Simulation summary

We ran SevenNet-l3i5 (machine-learned potential) on a Cu-for-Ag substitution (Cu_{Ag}) (4-fold site) in Ba2PdAg3Sb4 (space group P-4m2, #115) (site fraction 1/12) and found that its substitution energy is 0.0 eV. We ran DFT-LDA on P substituting for As (site 2 of 5) in BeAs2 (space group C2/c) (1 in 16) (remark: doubtful: it includes the strain energy of another functional's geometry) and found that its substitution energy is -0.2 eV. We ran PET-OMAD-S (machine-learned potential) on an Al-for-In substitution (Al_{In}) (site 3 of 3) in NiIn6 (space group P4/mmm, #123) (site fraction 1/24) (remark: doubtful: the cells may differ in a second way, such as a distortion that only some of them made, so their differences needn't come from the stated change) and found that its substitution energy is 0.1 eV. We ran r2SCAN+SOC on a Ge-for-In substitution (Ge_{In}) (next to 2 N) in In4N3As (space group Pmm2, #25) (site fraction 1/16) (remark: doubtful: it includes the strain energy of another functional's geometry) and found that its substitution energy is 0.5 eV.